Calculations on the gas-phase reaction NH2Cl → NHCl + H with a collision-limit estimate on CCSD(T)//PBE0-D3(BJ) (remark: not checked against measurements) yield a maximum possible log10 k∞ at 200 °C, k∞ in s⁻¹ of -25.6, a maximum possible log10 k∞ at 300 °C, k∞ in s⁻¹ of -18.2 and a maximum possible log10 k∞ at 400 °C, k∞ in s⁻¹ of -13.0.
Calculations on the reaction O-MoF5* + H2O → O-MoF4(OH)* + HF (co-reactant's ligand exchange; following O-H* + MoF6 → O-MoF5* + HF; the grafted Mo is bonded to two O of the surface) on monoclinic HfO₂(1̄11) ALD starting surface with 2.3 terminal hydroxyls and 2.3 bridging hydroxyls (OH) per nm² (surface cell area 1.31 nm²) with r2SCAN+rVV10 (remark: the reference surface relaxed to a lower form) yield a Bader atomic charge Q(Mo) of the reacting atom in the transition-state structure of 2.92 e, a Bader atomic charge Q(F) of the reacting atom in the transition-state structure of -0.77 e, a Bader atomic charge Q(O) of the reacting atom in the transition-state structure of -1.15 e and a Bader atomic charge Q(H) of the reacting atom in the transition-state structure of 0.68 e.
Calculations on the band of the symmetric Si-H stretch of SiH3 bonded to Si (one mode per cell) at the reacting site after the step SiH3Cl(g) → SiH3* + Cl* (at two bonded surface atoms (bare Si and bare Si)) on Si(110) with adsorbed H covering the rest of the surface (1.3 nm² supercell) with r2SCAN+rVV10 (remark: not checked against measurements; this method's intensities are noisy on Si and Ge, and weak ones by twofold or more; the product may have lower forms) yield an integrated IR absorption intensity per cell, polarised along the surface normal of 17 km/mol.
With r2SCAN-D4/SMD//B3LYP-D4, we obtain for the aqueous oxidation of the Ge-Si bond of Ge(OH)3-SiH3 (a cluster model of SiGe) by peracetic acid (3 further explicit waters, etchant at 1 mol/L, multistep oxidation) (remark: this method missed its lab check) a Gibbs energy of the fourth transition state relative to the separated reactants (Ge-O forms, O-O breaks and H transfer, 25 °C) of 5.3 kJ/mol and a ΔG of the product complex vs. separated reactants (25 °C) of -423.8 kJ mol⁻¹.
Calculations on the gas-phase dissociation iBu → CH3CH(CH)CH3 + H (parent molecule: isobutyl radical) with r2SCAN-D4//ωB97X-D3(BJ) (remark: not checked against measurements) yield a BDE(0 K) of 4.47 eV.
Calculations on an O atom (bonded to 3 Ga; 3.27 Å from the defect) at an O vacancy holding two H (charge 0; as two H on metals; the missing O was bonded to 4 Ga; nearest metals Ga at 1.8 Å, Ga at 2.1 Å, Ga at 2.2 Å, Ga at 2.3 Å and Ga at 3.2 Å) in amorphous-phase Ga₂O₃ with HSE06 on r2SCAN geometries (remark: such values missed their lab check; a learned potential made the glass) yield a ¹⁷O quadrupole coupling constant (C_Q) of 5.68 MHz.
Calculations on an O atom (bonded to 2 In and 1 Ga; 2.99 Å from the defect) at interstitial H (charge +1; as a hydroxyl; nearest metals In at 2.7 Å, Ga at 2.9 Å, In at 2.9 Å, Ga at 3.2 Å and Ga at 3.3 Å) in amorphous oxide with a metal composition of In:Ga:Zn = 1:2:1 with r2SCAN meta-GGA (remark: such values missed their lab check; a learned potential made the glass; includes a lasting rearrangement of the glass) yield a ¹⁷O quadrupole coupling constant (C_Q) of 5.46 MHz and an asymmetry parameter of the nuclear quadrupole interaction of 0.47.
Calculations on hydrogen interstitial defect in a-In-Zn-O, In/Zn = 1/1 (162-atom supercell, sample 6) with HSE06 hybrid DFT (remark: a learned potential made the glass; not checked against measurements; the RPA puts such levels lower in energy) yield a (+1/-1) CTL below the CBM (minimum-energy site for each charge, hydridic H only at -1) of -0.88 eV.
With r2SCAN+rVV10, we obtain for Au on Pt(100) in pseudomorphic registry an equibiaxial mismatch strain εxx = εyy relative to the film's own fcc (100) (tensile > 0) of -4.3 %.
Calculations on the aqueous reaction HF + SiF2(OH)(NHSiH3) → SiH3(NH2) + SiF3(OH) (undissociated molecules at 1 mol/L in pure water, no explicit solvent) with DLPNO-CCSD(T)/CBS//B3LYP-D4 plus ωB97M-V/SMD solvation (remark: checked against only a few measurements; the continuum hydrates HF too weakly) yield a free energy of reaction ΔGr (T = 25 °C) of -54.6 kJ mol⁻¹.
Calculations on HfO₂:Ba (Pca2₁, 3.12% cation-site substitution, 1.56% of O sites vacant for charge balance) (uniform cation-plane-crossing switching path through Pbcm (oxygen crosses), (111) film, ε_biax = -1%, one quasirandom Hf₃₁BaO₆₃ cell) with r2SCAN meta-GGA (remark: the same calculation in r2SCAN+rVV10 missed its lab check; real films switch at far lower fields) yield an intrinsic coercive field from max. dE/dP along the path, forward switching of 19.2 MV/cm and an intrinsic coercive field from the maximum slope of the switching path, backward of 21.2 MV/cm.
Calculations on CH₃OH on the Ru/Si-terminated CsCl-type RuSi(110) surface with rev-vdW-DF2 yield a closest O(ads)–Ru(surf) contact of 2.31 Å, a r(C–H) within the adsorbate of 1.10 Å, a r(C–O) within the adsorbate of 1.45 Å and a r(O–H) within the adsorbate of 0.98 Å.
With ωB97M-V//ωB97X-D3(BJ), we obtain for gas-phase fragmentation of the RuS⁻ anion to Ru⁻ and atomic S (remark: not checked against measurements; an atom's spin-orbit lowering may be too small) a ΔE of dissociation at 0 K of 4.63 eV.
With rev-vdW-DF2//r2SCAN+rVV10, we obtain for the reaction O-H* + RuO4 → O-RuO3(OH)* on Cu2O(100) with 5.6 bridging OH per nm² (a model of copper's native oxide) (1.43 nm² cell) (remark: r2SCAN+rVV10 missed its lab check on barriers; a lower path may exist; a structure isn't fully relaxed; an electron probably moves on adsorption; its electronic state is in doubt; the path was followed in a higher electronic state) a surface reaction barrier starting from the adsorbed state of 0.93 eV.
Calculations on the gas-phase reaction Hf(N(CH3)2)3Cp + cyclo[OSiH2OSiH2] → Hf(OSiH2OSiH2N(CH3)2)(N(CH3)2)2Cp (second reactant: a molecular model of a siloxane ring of two Si; surface modeled: silica) with ωB97X-D3(BJ) yield a relative entropy ΔS of the singlet TS in step 2 of 2 at 298 K and 1 bar (separated reactants as zero) of -220.0 J/(mol K) and a change in zero-point energy from the free reactants to the transition state of step 2 of 2 on the singlet surface of 13.0 kJ mol⁻¹.
With transition-state theory on r2SCAN+rVV10, we obtain for the reaction MeSH → SMe* + H* (by S-H scission, with the H going to the surface's N; MeSH = methanethiol) on clean TiN (100) facet (A = 1.16 nm², P = 10 Pa) (remark: this method missed its lab check on sticking probabilities; the product can fall back, so it assumes a further step that takes 1 s; with estimated vibrations) a common logarithm of the net per-site reaction rate in s⁻¹ at 150 °C, competition from other reactions ignored of -3.6, a common logarithm of the net per-site reaction rate in s⁻¹ at 250 °C, competition from other reactions ignored of -5.3, a common logarithm of the net per-site reaction rate in s⁻¹ at 350 °C, competition from other reactions ignored of -6.5 and a common logarithm of the net per-site reaction rate in s⁻¹ at 450 °C, competition from other reactions ignored of -7.3.
With DFT (PBEsol), we obtain for perovskite SrHfO3 with 1 Sr vacancy and 1 O vacancy in 8 formula units (lowest arrangement found, stress-free, space group Pm, pseudocubic axes a ≤ b ≤ c, single domain at 0 K and fixed strain) (remark: not checked against measurements) a dielectric constant along c between fields of ±1 MV/cm of 26.6, a Pc(Ec = 1 MV/cm) − Pc(0) for a field along c of 2.27 μC/cm² and a volumetric capacitive energy density at 1 MV cm⁻¹ along c of 1.13 J/cm³.
With harmonic transition-state theory on rev-vdW-DF2, we obtain for SiH₂CH₃* dissociation to CH₃* + SiH₂* on CoSi₂(111)-Si (remark: this method missed its lab check on barriers) a decadic logarithm of the forward rate coefficient in s⁻¹ at 200 °C of 4.6, a decadic logarithm of the forward rate coefficient in s⁻¹ at 300 °C of 5.9, a decadic logarithm of the forward rate coefficient in s⁻¹ at 400 °C of 6.8 and a log10(k_rev/s⁻¹) at 300 °C, per site at unit coverages of 5.8.
Calculations on interstitial C at the 1/2⟨111⟩ edge dislocation in Ta (space group Im-3m) (Burgers vector 1/2⟨111⟩, line along ⟨112⟩, glide plane (110), one defect per 8.0 Å of line) with DFT (PBEsol) yield a distance between C and its closest neighboring atom in the bulk of 2.04 Å and a q_Löwdin(C), bulk of -0.66 e.
Calculations on the band of the antisymmetric deformation of CH3 bonded to C (mixed with the scissor of CH2 bonded to C and N; 5 modes per cell) at the reacting site after the step Ge-H* + Hf(NEtMe)4 → Ge-Hf(NEtMe)3* + HNEtMe on H–Ge(100)(2×1) with one Ge–H bond per dimer atom (1.3 nm² supercell) with rev-vdW-DF2 (remark: the product may have lower forms) yield an ω_harm (intensity-weighted mean) of 1432 cm^-1.
Calculations on perovskite-type CaTiO₃ incorporating 1 Al on the Ti sublattice and 1 H in the interstices per 8 formula units (zero-stress geometry in P1, lowest-energy atomic arrangement found, axes chosen so that apc ≤ bpc ≤ cpc) with DFT (PBEsol) (remark: the same calculation in PBEsol on the r2SCAN+rVV10 structure missed its lab check) yield an ε∞,aa of 5.76, an electronic dielectric constant ε∞ along b of 5.81 and a high-frequency dielectric constant along c of 5.73.
With ωB97M-V/SMD//B3LYP-D4, we obtain for the second transition state in the aqueous cleavage of the Ti-O bond of Ti(OH)2F-OTi(OH)3 (a cluster model of TiO2) by HF2⁻ (3 further explicit waters, etchant at 1 mol/L, a path on which the metal first binds the new group; at this point: Ti-F forms) a WBI of the Ti–O bond to the leaving group of 0.92, an intrinsic atomic orbital partial charge on the central titanium atom of 1.56 e, an IAO charge on the leaving O of -0.76 e and a forming-bond Ti–F Wiberg index of 0.04.
With scalar-relativistic PBE0, we obtain for an isolated pair of neutral Sr and Lu atoms (lowest electronic state found, classical scattering by the repulsive part of the potential, by centre-of-mass energy) (remark: not checked against measurements) a momentum-transport cross section for collisions at 100 eV of 5.11 Å², a momentum-transport cross section for collisions at 300 eV of 3.21 Å², a momentum-transport cross section for collisions at 1000 eV of 1.80 Å² and a momentum-transport cross section for collisions at 3000 eV of 1.00 Å².
Calculations on gaseous RuFCl3⁻ (quartet, anion of: trichlorofluororuthenium) with ωB97X-D3(BJ) yield a max. bond angle Cl-Ru-F of 180 deg.